When MgCaSi (space group #216) is calculated with GGA-PBE, the shear modulus (Hill average) is 29.60 GPa, the Young's modulus (Hill average) is 72.46 GPa, the energy of mixing from Mg2Si and Ca2Si in the Fm-3m structure is -48.16 meV/atom, the Poisson's ratio (Hill average) is 0.224, the longitudinal speed of sound in a polycrystal is 6.448 km/s and the transverse speed of sound in a polycrystal is 3.845 km/s.
We ran GGA-PBE on the (11-20) surface plane of Mo2N (space group #166) (5.8 Å thick film) and found that its mean distance to the nearest neighbour is 2.013 Å, its distance between the film's outermost nuclei is 4.507 Å and its shortest distance between two atoms is 1.949 Å.
We ran PET-OMat-S+D3(BJ) (machine-learned potential) on SnSb2Se2Te2 (space group #160) and found that its shear modulus (Hill average) is 15.64 GPa, its Young's modulus (Hill average) is 41.11 GPa, its elastic constant C11 is 66.76 GPa, its elastic constant C12 is 25.35 GPa, its elastic constant C13 is 30.24 GPa and its elastic constant C33 is 38.26 GPa.
We ran GGA-PBE on W2S3Se (space group Cm) (remark: doubtful) and found that its electron effective mass is 0.50 electron masses.
When Sn on the In site in CuAu-ordered GaInP2 (1 out of 8) is calculated with GGA-PBE, the lattice constant a is 4.055 Å, the lattice constant c is 5.765 Å, the mean distance from the doped site to its 4 nearest neighbours is 2.565 Å and the change in volume per atom is 0.989 %.
When IrTe2 (space group #12) is calculated with GGA-PBE, the density of states within about 0.2 eV of the Fermi level is 0.194 states/eV per atom.
We ran r²SCAN on a neutral O interstitial in NaMgF3 (space group Pnma) (40-atom cell, from the pure elements) and found that its formation energy is 3.30 eV.
When Zn2SSe (space group #26) is calculated with SevenNet-l3i5+D3(BJ) (machine-learned potential), the volume is 21.1 Å³ per atom.
When Cd on the Sc site in zinc-blende ScN (1 out of 16) is calculated with GGA-PBEsol, the net spin moment of the cell is 1 μB and the largest spin moment on one atom is 0.106 μB.
When Si8Ge3C (space group #6) is calculated with GFN1-xTB (tight binding) (remark: doubtful: the cell and its end members may not have kept one structure), the energy of mixing from Si2C and Si2Ge in the Pm structure is 119.2 meV/atom.
When Ba on the Cs site in Hg3Cs2S4 (space group #72) (dopant: Ba, 12.5%) is calculated with GGA-PBEsol, the lattice constant a is 6.297 Å, the lattice constant c is 14.10 Å, the mean distance from the doped site to its 6 nearest neighbours is 3.260 Å and the change in volume per atom is -0.983 %.
We ran AM05 on NbTaNa2O6 (space group #123) and found that its volume is 12.4 Å³ per atom.
We ran GGA-PBE on Fe substituting for Ru in RuVF6Cl2 (space group Fm-3m) (1 in 4) (remark: doubtful: the cells may be in different spin or electronic states, so their differences needn't come from the stated change) and found that its density of states within about 0.4 eV of the Fermi level is 1.072 states/eV per atom and its net spin moment of the cell is 10.37 μB.
Experimentally, undoped SiC (2H, P63mc) has a band gap of 3.3 eV (indirect). When B on the C site in 2H-SiC (1 out of 18) is calculated with PBE+D3, the calculated widest gap near the Fermi level is 1.952 eV and the calculated gap between filled and empty levels is 0.000 eV.
When GeSi3O8 (space group #12) is calculated with PBE+D3, the calculated widest gap near the Fermi level is 3.936 eV and the calculated gap between filled and empty levels is 3.936 eV.
We ran r²SCAN on the (010) surface plane of Co2Fe2Mn (space group #44) (6.9 Å thick film) and found that its density of states within about 0.2 eV of the Fermi level is 0.802 states/eV per atom, its spin polarisation near the Fermi level is -58.09 % and its largest spin moment on one atom is 3.678 μB.
We ran HSE06@PBE on the (11-20) surface plane of Mg4SSe3 (space group #187) (4.5 Å thick film) and found that its ionization energy is 6.48 eV.
We ran HSEsol on Mo4S5Se3 (space group #156) and found that its calculated widest gap near the Fermi level is 0.591 eV and its calculated gap between filled and empty levels is 0.591 eV.
We ran GGA-PBE on Al substituting for Ga in InGaZnO4 (space group R3m) (1 in 4) and found that its substitution energy is -2.79 eV.
We ran GGA-PBEsol on Mg2LaTaO6 (space group R-3) and found that its volume is 12.8 Å³ per atom.
We ran PBE+D3(BJ) on Te on the S site (site 2 of 2) in MoSeS (space group #12) (1 out of 8) and found that its lattice constant a is 25.91 Å, its lattice constant b is 3.230 Å, its lattice constant c is 5.592 Å, its mean distance from the doped site to its 3 nearest neighbours is 2.691 Å and its change in volume per atom is 2.585 %.
We ran r2SCAN+D3(BJ) on a neutral W vacancy (site 1 of 3) in W3MoSSe7 (space group P3m1) (36-atom cell, from the pure elements) and found that its formation energy is 5.12 eV.
We ran GGA-PBEsol on Ca on the Sr site in Al4Sr (space group #139) (1 out of 5) and found that its density of states within about 0.4 eV of the Fermi level is 0.301 states/eV per atom.
When Zr4HfN5 (space group #87) is calculated with r²SCAN, the lattice constant a is 7.230 Å and the lattice constant c is 4.575 Å.
When the (0001) surface of RhPd2 (space group P-3m1) (6.7 Å film) is calculated with GGA-PBE, the work function is 5.07 eV.
When a 2D slab of Sb2SSeTe (space group #160) (2 layers thick) is calculated with HSE06@PBE, the calculated smallest direct gap is 0.678 eV.
When the (100) surface of MnP-type NiSi (space group Pnma) (7.8 Å film) is calculated with GGA-PBE, the mean distance to the nearest neighbour is 2.284 Å, the distance between the film's outermost nuclei is 6.830 Å and the shortest distance between two atoms is 2.248 Å.
We ran GGA-PBEsol on the (001) surface of TeO2 (space group P43212) (9.3 Å film) and found that its surface energy is 0.61 J/m².
When neutral antisite S on the Sb sublattice (site 2 of 2) in a sheet of GeSb2S4 (28 atoms/cell) is calculated with DFT-LDA (remark: doubtful), the net spin moment of the cell is 0.000 μB and the largest spin moment on one atom is 0.000 μB.
When the (010) surface of MgCd4STe4 (space group Cm) (9.1 Å film) is calculated with r²SCAN, the electron affinity is 3.70 eV.
When Zn on the Al site in L12 Al3Y (space group #221) (1 out of 24) is calculated with GGA-PBEsol, the lattice constant a is 4.219 Å, the mean distance from the doped site to its 12 nearest neighbours is 2.976 Å and the change in volume per atom is -0.158 %.
We ran GGA-PBE on a sheet of Sb4P3I3 and found that its mean distance to the nearest neighbour is 2.747 Å, its height between the outermost atoms is 6.489 Å, its lattice constant a is 4.092 Å, its lattice constant b is 9.549 Å and its mean distance from Sb to its 3 nearest neighbours is 2.712 Å.